First-principles data

transition-state theory on r2SCAN+rVV10 predicts that the reaction Ru(chd)(CO)2* + H2 → RuH(CO)2(chd·H)* (and then RuC8H10O2 leaves to the gas) on amorphous Al2O3 surface with 7.2 OH per nm², after dissociative adsorption Ru(chd)(CO)3 → Ru(chd)(CO)2* + CO (cell footprint 1.11 nm², gas pressure set to 10 Pa) (remark: not checked against measurements; one patch of a glass that a learned potential made; the saddle covers only part of the step; the saddle may be that of another motion; the slab has a lower form; with estimated vibrations) has a log10 of the prefactor of the reaction from the adsorbed state in s⁻¹ (250 °C) of 12.1 and a log10 of the rate constant of the reaction from the adsorbed state in s⁻¹ (250 °C) of 4.6.
transition-state theory on HSE06-D3(BJ)//r2SCAN+rVV10 gives the reaction O-H* + Ru(tmm)(CO)3 → O-Ru(CO)3(tmm·H)* (Ru(tmm)(CO)3 = tricarbonyl(trimethylenemethane)ruthenium) at a full inhibitor layer of 3-hexyne (bound by hexyne + H* → C6H11*; 2.8 per nm²) on (0001) surface of wurtzite CoO bearing 5.7 bridging OH groups per square nanometre, representing cobalt native oxide (cell footprint 1.40 nm², gas pressure set to 10 Pa) (remark: not checked against measurements; from a constrained structure, not a true saddle; the final products' energy is unknown; with estimated vibrations) a log10 of the net rate per site in s⁻¹, ignoring competing reactions (150 °C) of -41.7, a log10 of the net rate per site in s⁻¹, ignoring competing reactions (250 °C) of -33.9 and a log10 of the net rate per site in s⁻¹, ignoring competing reactions (350 °C) of -28.5.
transition-state theory on optB88-vdW//r2SCAN+rVV10 predicts that the reaction HfCl4 → HfCl3* + Cl* at a full inhibitor layer of CF3C2H4SH (bound by CF3C2H4SH + OH* → C3H4SF3* + H2O; 3.3 per nm²) on amorphous HfO2 with 6.7 OH per 100 Å² of surface (cell footprint 1.19 nm², gas pressure set to 10 Pa) (remark: not checked against measurements; from a constrained structure, not a true saddle; one patch of a glass that a learned potential made; the product can fall back, so it assumes a further step that takes 1 s; the top may be a constrained point on the way into the layer; with estimated vibrations) has a log10 of the net rate per site in s⁻¹, ignoring competing reactions (150 °C) of -8.1, a log10 of the net rate per site in s⁻¹, ignoring competing reactions (250 °C) of -8.8 and a log10 of the net rate per site in s⁻¹, ignoring competing reactions (350 °C) of -9.5.
rev-vdW-DF2//r2SCAN+rVV10 gives the reaction MoO2Cl2 → MoO2Cl* + Cl* at a full inhibitor layer of CF3C2H4SH (bound by CF3C2H4SH → C3H4SF3* + ½ H2; 5.9 per nm²) on bare Mo(110) (1.54 nm² cell) (remark: not checked against measurements; from a constrained structure, not a true saddle; the inhibitors move aside, over an unknown barrier; the top may be a constrained point on the way into the layer) a transition-state energy (relative to the separated reactants) of 3.19 eV.
r2SCAN+rVV10 gives the reaction Zr(NMe2)4 → C8H23N4Zr* + H* (by C-H scission; Zr(NMe2)4 = tetrakis(dimethylamido)zirconium) at a full inhibitor layer of aniline (bound by aniline → C6H6N* + ½ H2; 2.7 per nm²) on bare W(110) (1.48 nm² cell) (remark: not checked against measurements; an unconfirmed saddle) a transition-state energy (relative to the separated reactants) of 0.10 eV, an activation barrier (from the adsorbed state) of 1.12 eV and a shift of the transition-state energy by the inhibitor (inhibited less uninhibited surface, each at its best site) of 3.88 eV.
transition-state theory on optB88-vdW//r2SCAN+rVV10 gives the reaction C8H18O3P* + H2O → OctPO3H2 + OH* at a full inhibitor layer of octylphosphonic acid (bound by OctPO3H2 + OH* → PC8H18O3* + H2O; 4.1 per nm²) on amorphous SiO2 with 4.1 OH per 100 Å² of surface (cell footprint 1.45 nm², gas pressure set to 10 Pa) (remark: r2SCAN+rVV10 missed its lab check on layers' densities and losses; a higher saddle may lie on the way; no saddle was found; one patch of a glass that a learned potential made; the loss may only thin the layer; the reference surface relaxed to a lower form; the slab has a lower form) a log10 of the net rate per site in s⁻¹, ignoring competing reactions (150 °C) of -5.6, a log10 of the net rate per site in s⁻¹, ignoring competing reactions (250 °C) of -2.5, a log10 of the net rate per site in s⁻¹, ignoring competing reactions (350 °C) of -0.4 and a log10 of the net rate per site in s⁻¹, ignoring competing reactions (450 °C) of 1.1.
r2SCAN+rVV10 predicts that trimethylindium adsorbed on a full inhibitor layer of aniline (bound by aniline → C6H6N* + ½ H2; 4.5 per nm²), less one molecule per cell, on bare TiN(100) (1.78 nm² cell) has a shortest distance from the molecule's C to the surface's Ti of 2.65 Å, a height of the precursor's In above the undisturbed layer's top heavy atom of -1.5 Å and a net Bader charge of the adsorbed molecule of -0.01 e.
transition-state theory on r2SCAN+rVV10 predicts that the reaction HfCl4 → HfCl3* + Cl* at a full inhibitor layer of 1-hexene (bound by BuCHCH2 → C6H11* + ½ H2; 2.7 per nm²) on bare copper(111) (cell footprint 1.48 nm², gas pressure set to 10 Pa) (remark: not checked against measurements; the inhibitors move aside, over an unknown barrier; the top may be a constrained point on the way into the layer; with estimated vibrations) has a log10 of the reverse rate constant in s⁻¹ (250 °C) of 9.8 and a log10 of the forward rate per site in s⁻¹, ignoring the reverse reaction (250 °C) of 4.1.
optB88-vdW//r2SCAN+rVV10 predicts that the reaction Ge-H* + SiH3Cl → Ge-SiH3* + HCl on H-terminated Si0.5Ge0.5(100)-(2×1) (one H per dimer atom) (1.22 nm² periodic slab model) (remark: not checked against measurements; one random arrangement of the alloy) has a reaction energy (from the separated reactants to the adsorbed products) of 0.24 eV, a reaction energy (from the separated reactants to the separated products) of 0.42 eV and a desorption energy of the gaseous product of 0.19 eV.
transition-state theory on r2SCAN+rVV10 predicts that the reaction MoO2Cl2 → MoO2Cl* + Cl* at a full inhibitor layer of bis(dimethylamino)dimethylsilane (bound by SiMe2(NMe2)2 → SiC4H12N* + C2H6N*; 1.3 per nm²), less one molecule per cell, on bare cubic TaN(100), distorted (1.54 nm² cell, gas at 10 Pa) (remark: not checked against measurements; its electronic state is in doubt; other bonds change too; the ideal slab's distortion is peculiar to this cell; with estimated vibrations) has a log10 of the net rate per site in s⁻¹, ignoring competing reactions (250 °C) of 4.2, a log10 of the net rate per site in s⁻¹, ignoring competing reactions (400 °C) of 4.1 and a log10 of the net rate per site in s⁻¹, ignoring competing reactions (550 °C) of 4.0.
r2SCAN+rVV10 predicts that (1,3-cyclohexadiene)(p-cymene)ruthenium adsorbed on a-MoO3 surface (4.1 OH nm⁻²) representing the native oxide of molybdenum (1.46 nm² periodic slab model) (remark: one patch of a glass that a learned potential made) has a shortest distance from the molecule's Ru to the surface's O of 2.03 Å, an elongation of the molecule's most stretched Ru-C bond on adsorption of 12 % and a net Bader charge of the adsorbed molecule of 1.72 e.
RPBE//r2SCAN+rVV10 gives H2O adsorbed on a full inhibitor layer of aniline (bound by aniline + OH* → C6H6N* + H2O; 3.8 per nm²) on amorphous-like RuO2 layer on Ru(0001) with 3.8 surface OH per nm² (modelling Ru's native oxide) (1.57 nm² periodic slab model) (remark: r2SCAN+rVV10 missed its lab check on layers' densities and losses; its electronic state is in doubt; one patch of a glass that a learned potential made) a molecular adsorption energy (negative if bound) of -0.11 eV.
transition-state theory on optB88-vdW//r2SCAN+rVV10 predicts that the reaction [C6H5N]H* + Hf(NMe2)4 → [C6H5N]Hf(NMe2)3* + HNMe2 (Hf(NMe2)4 = tetrakis(dimethylamido)hafnium) at a full inhibitor layer of aniline (bound by aniline → C6H6N* + ½ H2; 3.3 per nm²) on bare ruthenium(10-10) (cell footprint 0.92 nm², gas pressure set to 10 Pa) (remark: not checked against measurements; crowded by its periodic images; its electronic state is in doubt; r2SCAN+rVV10's magnetism here may be an artefact; with estimated vibrations) has a Arrhenius activation energy of the reaction from the adsorbed state (250 °C) of 1.35 eV and a log10 of the rate constant of the reaction from the adsorbed state in s⁻¹ (250 °C) of -4.7.
transition-state theory on optB88-vdW//r2SCAN+rVV10 gives H2 adsorbed on amorphous WO3 with 4.1 OH per nm² (a model of tungsten's native oxide), carrying the product of Mo(C6H6)2 → Mo(C6H6)* + C6H6 (cell footprint 1.46 nm², gas pressure set to 10 Pa) (remark: not checked against measurements; one patch of a glass that a learned potential made; the precursor's own reaction is doubtful) a log10 of the equilibrium fractional coverage by the intact molecule, ignoring reactions (250 °C) of -7.6.
rev-vdW-DF2//r2SCAN+rVV10 predicts that the reaction Ru(chd)(CO)3 → Ru(chd)(CO)2* + CO* (Ru(chd)(CO)3 = tricarbonyl(1,3-cyclohexadiene)ruthenium) on bare Pt(111) (1.07 nm² cell) (remark: r2SCAN+rVV10 missed its lab check on barriers; a higher saddle may lie on the way; an unconfirmed saddle; its electronic state is in doubt; the adsorbed molecule has a nearly broken bond) has an activation barrier (from the adsorbed state) of 0.12 eV.
transition-state theory on rev-vdW-DF2//r2SCAN+rVV10 gives MoO2Cl2 adsorbed on a full inhibitor layer of (dimethylamino)trimethylsilane (bound by SiMe3(NMe2) + H* → SiC3H9* + C2H7N; 2.8 per nm²), less one molecule per cell, on wurtzite ZnO(0001) surface hydroxylated with 5.6 OH/nm² at bridging sites (1.44 nm² periodic slab model) (remark: not checked against measurements; the polar slab has an unscreened field; with estimated vibrations) a Arrhenius activation energy of molecular desorption (400 °C) of 1.92 eV, a log10 of the rate constant of molecular desorption in s⁻¹ (250 °C) of 0.1, a log10 of the rate constant of molecular desorption in s⁻¹ (400 °C) of 4.2 and a log10 of the rate constant of molecular desorption in s⁻¹ (550 °C) of 6.8.